| compound | symmetry | method | result |
|---|---|---|---|
| ZrAl3ZnN5 | R3m | r2SCAN+rVV10 | density 4.59 g/cm³; energy above competing phases 32 meV/atom; cohesive energy 5.73 eV/atom |
| Nb3Ti | Cmcm | r²SCAN | density 7.63 g/cm³; energy above competing phases 33 meV/atom; cohesive energy 5.96 eV/atom; states at Fermi level 1.41 per eV per atom |